Within PET-OMat-S (machine-learned potential), Ba2Sb (space group Fm-3m) is found to have a lowest optical-branch frequency at the BZ center (negative for an imaginary mode) of 77.43 cm-1.